GGA-PBEsol gives RuRh2Zn (No. 123) (remark: without LO-TO splitting) an ω_max(Γ) of 256 cm⁻¹.
SevenNet-0 (machine-learned potential) predicts that ZrIrNiSi2 (No. 119) (remark: without LO-TO splitting) has an ω_max(Γ) of 508 cm⁻¹.
MACE-MPA-0 (machine-learned potential) predicts that Al5As2Sb3 (R3m) (on the lattice of Ga5As2Sb3) (remark: without LO-TO splitting) has an ω_max(Γ) of 321 cm⁻¹.
WC predicts that InPbSb (P63mc) (remark: without LO-TO splitting) has an ω_max(Γ) of 121 cm⁻¹.
MEAM (force field) gives L12 TiPd3 ((111) in-plane biaxial strain of +1.5%) (remark: without LO-TO splitting) an ω_max(Γ) of 264 cm⁻¹.
HSE predicts that TaNbMoRh (No. 99) (remark: without LO-TO splitting) has an ω_max(Γ) of 263 cm⁻¹.
GGA-PBEsol predicts that Ca2HgP2 (I4/mmm) (remark: without LO-TO splitting) has an ω_max(Γ) of 352 cm⁻¹.
PET-OMat-S (machine-learned potential) predicts that TaWPt6 (No. 187) (remark: without LO-TO splitting) has an ω_max(Γ) of 183 cm⁻¹.
LDA predicts that AgBiOSe (No. 129) ((110) in-plane biaxial strain of -3%) (remark: without LO-TO splitting) has an ω_max(Γ) of 454 cm⁻¹.
r²SCAN predicts that MnFe2Si (Fm-3m) (-0.8% biaxial strain in the (110) plane) (remark: without LO-TO splitting) has an ω_max(Γ) of 367 cm⁻¹.
GGA-PBEsol predicts that MgCdSSe (No. 25) (at p = 1.5 GPa) (remark: without LO-TO splitting) has an ω_max(Γ) of 352 cm⁻¹.
PET-OMAD-S (machine-learned potential) predicts that InGa3N3As (Cm) (remark: without LO-TO splitting) has an ω_max(Γ) of 598 cm⁻¹.
r²SCAN gives antiperovskite Sr3PbO (No. 221) ((110) in-plane biaxial strain of -2%) (remark: without LO-TO splitting) an ω_max(Γ) of 277 cm⁻¹.
r²SCAN predicts that ZrZnAl2 (P4/mmm) (remark: without LO-TO splitting) has an ω_max(Γ) of 334 cm⁻¹.
GGA-PBEsol predicts that CdZn2Te3 (No. 9) ((001) in-plane biaxial strain of -1.5%) (remark: without LO-TO splitting) has an ω_max(Γ) of 191 cm⁻¹.
rVV10 predicts that F (No. 64) (at p = 1 GPa) (remark: without LO-TO splitting) has an ω_max(Γ) of 867 cm⁻¹.